Within PBEsol ΔSCF on HSE06 geometries, an Al atom (bonded to 4 O at 1.74 to 1.84 Å; 2.1 Å from the defect's centre; 5.0 Å into the amorphous Al2O3 from the interface) at an O vacancy (charge 0; 5.2 Å into the amorphous Al2O3 from the interface) in a stack of a-Al2O3 on a-In3GaZn2O8 (remark: atoms' shifts narrowly missed their lab check; one small model of the interface; the frozen core made Al's shifts 12% off in test molecules) is found to have an Al 2p CLS vs. the same atom with the defect absent of -0.15 eV, an initial-state component of the Al 2p CLS vs. the same atom in the defect-free cell of 0.14 eV and an Al 2p chemical shift due to final-state effects, relative to the same atom in the defect-free system of -0.29 eV.

Within HSE06 on r2SCAN geometries, an O atom (of a hydroxyl; neighbours Ga at 1.92 Å (which has 4 O), In at 2.17 Å (5 O); H at 0.974 Å; 0.97 Å from the defect) at interstitial H (charge -1; as a hydroxyl; nearest metals Ga at 2.4 Å, In at 2.7 Å, In at 2.8 Å, Ga at 3.0 Å and Ga at 3.1 Å) in amorphous In-Ga oxide (In:Ga = 1:1) (remark: such values missed their lab check; a learned potential made the glass; it may ionize in a larger cell; metals trap two of the electrons, and in HSE06 such forms are almost never as stable as charge +1; the sign means little, as η is near 1) is found to have a C_Q(¹⁷O) of -6.87 MHz and an electric field gradient asymmetry parameter of 0.91.

Within RPBE on rescaled r2SCAN geometries, the V_C–N complex in hexagonal V2AlC [P63/mmc, hexagonal] (nitrogen with 6 V in its first coordination shell) (remark: not checked against measurements) is found to have a vacancy trapping energy of interstitial nitrogen neglecting zero-point energy (positive when trapping is favorable) of 2.86 eV and a vacancy trap binding energy for the nitrogen interstitial (attraction positive, r2SCAN ZPVE included) of 2.86 eV.

Within HSE06 + one-dimensional multiphonon theory, a complex of B incorporated on the Si sublattice and C incorporated on the Si sublattice in β-Si3N4 (net magnetization 0 μB (q = -1), 1 μB (q = -2)) (remark: the pair isn't bound at some charges; from an extrapolated curve; such values missed their lab check badly, and real capture can be far faster) is found to have an electron capture cross-section σn at 300 K via direct multiphonon emission, defect charge q = -1 before capture of 3.3e-20 cm², an electron capture cross-section σn at 150 K via direct multiphonon emission, defect charge q = -1 before capture of 8e-22 cm², an electron capture cross-section σn at 450 K via direct multiphonon emission, defect charge q = -1 before capture of 2.6e-19 cm², a nonradiative electron capture coefficient at 300 K, direct multiphonon emission, for a center initially in charge state -1 of 4.5e-13 cm³/s and a thermal activation energy of σn near 300 K, electron capture at q = -1 of 0.14 eV.

A complex of interstitial F and interstitial H in fluorite CaF2 (charge 0, C3v symmetry, local vibrational mode: the 2nd highest of 4, a bend or wag of H across its bond to F, 2-fold degenerate) was studied in r²SCAN, where its mode kinetic energy fraction on the defect H equals 0.98.

Within r²SCAN, a Ga atom (neighbours O at 1.80, 1.82, 1.85 and 1.90 Å; nearest metal Zn at 3.13 Å; 6.89 Å from the defect) at an O vacancy holding one H (charge 0; as H on metal; the missing O was bonded to 4 Zn; nearest metals Zn at 1.8 Å, Zn at 2.2 Å, Zn at 2.8 Å, Zn at 2.9 Å and In at 3.4 Å) in amorphous 1:3:6 indium-gallium-zinc oxide (remark: a learned potential made the glass; it may ionize in a larger cell; this form is never the stable one in HSE06) is found to have a local s spin magnetization inside the PAW sphere of 0.007 electrons, an on-site p spin magnetisation within the PAW radius of 0.007 electrons and a net spin of d character in the atom's projector augmented-wave sphere of 0.001 electrons.

La on Zr's site next to interstitial H in HfZrO4 [Pc] (polar orthorhombic phase, Hf and Zr in alternate (001) planes, charge +1, spin 1/2, about C1 symmetry, nucleus: O with 1 O at 2.07 Å, 2 Hf at 2.19 to 2.34 Å and 2 Zr at 2.22 to 2.26 Å, 2.07 Å from the atom with the most spin) was studied in PBEsol on HSE06 geometries (remark: a lower, rearranged state exists), where its ¹⁷O hyperfine coupling (Axx + Ayy + Azz)/3 equals -50.2 MHz, its ¹⁷O anisotropic hfi parameter (A∥ − a)/2 equals -57.2 MHz, its ¹⁷O NQCC equals -5.37 MHz and its integrated spin magnetization in the atom's Voronoi volume equals 0.362 electrons.

Within r2SCAN-D4//ωB97X-D3(BJ), the gas-phase conversion of AlH(CH3)2 to AlH(CH3)(PH2) via protonolysis by PH3 with release of CH4 (remark: the same calculation in ωB97M-V missed its lab check on activation energies) is found to have an activation enthalpy at 298 K relative to the separated reactants on the singlet surface of 55.9 kJ/mol.

Within GGA-PBEsol, the band of the antisymmetric Hf-N stretch of N bonded to two C and Hf (mixed with the rock of CH3 bonded to N; symmetric N-C stretch of CH3 bonded to N; 2 modes per cell) at the reacting site after the step Ge-H* + Hf(NMe2)4 → Ge-Hf(NMe2)3* + HNMe2 on Ge(100)-(2×1)-H phase with all dimers doubly occupied as H–Ge–Ge–H (supercell cross-section 1.3 nm²) (remark: the product may have lower forms) is found to have a harmonic freq. (intensity-weighted avg.) of 531 1/cm.

the gas-phase reaction YCl3(NCMe) → YCl3 + MeCN (NCMe: acetonitrile) was studied in a collision-limit estimate on PBE0-D3(BJ) (remark: not checked against measurements), where its log10 k∞ (s⁻¹), upper bound, 200 °C equals 2.8.

The reaction Ta-N + H2 → Ta-H + H-N of one molecule with one Ta-N bond in amorphous Ta3N5 (at one 2.18 Å bond picked as typical, with the attacked Ta bonded to 6 N, and the leaving N to 3 Ta at angles of 92° and 95° to the bond) was studied in PBE0-D3(BJ) on r2SCAN+rVV10 geometries (remark: not checked against measurements; a learned potential made the glass; the search is unsure in glasses with a metal), where its energy of the pre-reaction complex relative to the gas-phase molecule and the bare glass equals 1.21 eV.

A complex of Nb incorporated on the Zr sublattice and the O vacancy in monoclinic ZrO2 (charge -1, spin 1, on the O site with 4 Zr at a mean 2.21 Å, about C1 symmetry, nucleus: O with 3 Zr at 2.17 to 2.19 Å and 1 Nb at 2.24 Å, 2.24 Å from the atom with the most spin) was studied in HSE, where its ¹⁷O hyperfine coupling (Axx + Ayy + Azz)/3 equals 1.20 MHz, its ¹⁷O anisotropic hfi parameter (A∥ − a)/2 equals 1.91 MHz, its ¹⁷O NQCC equals 0.64 MHz, its asymmetry parameter η equals 0.77, its integrated spin magnetization in the atom's Voronoi volume equals 0.064 electrons and its spin-up minus spin-down p occupation in the atom's PAW sphere equals 0.009 electrons.